Calculated properties

compound  case  method  remark  mean initial-state O 1s binding-energy shift (relative to the same atoms without the defect) [eV]
amorphous phase of In-Ga-Zn-O with 3:1:1 cation stoichiometry  13 O atoms (those within 4 Å of the defect) at an O vacancy (charge +2; the missing O was bonded to 4 In; nearest metals In at 2.2 Å, In at 2.4 Å, In at 2.5 Å, In at 2.8 Å and Zn at 3.3 Å)  DFT-r2SCAN  not checked against measurements; a learned potential made the glass; includes a lasting rearrangement of the glass; without the cell's charged background, about 0.2 eV higher per unit of positive charge  0.12